Simulation summary

According to r²SCAN+rVV10, the Ta_W defect in tetragonal Cl₄OW [I4, No. 79] (site fraction 1/5) has a cell length a of 8.446 angstrom, a unit-cell parameter c of 3.885 angstrom, an average distance from the dopant site to its nearest neighbor of 1.806 angstrom and a relative change in volume per atom of 0.742 %. At the r2SCAN meta-GGA level, tetragonal HfN₆TiZr₄ [P4mm, No. 99] shows a cell length a of 3.204 angstrom and a unit-cell parameter c of 13.60 angstrom. According to HSE06 hybrid DFT, hexagonal Ba₃Bi₂Na₃P [P6̄2m, No. 189] has a cell length a of 8.447 angstrom, a unit-cell parameter c of 5.014 angstrom, a ρ_calc of 4.983 g/cm³, an average nearest-neighbor distance of 3.251 angstrom and a minimum atomic pair distance r_min of 3.177 angstrom. According to DFT (PBEsol), cubic Co₂SiZn [Fm3̄m, No. 225] has a cell length a of 5.556 angstrom.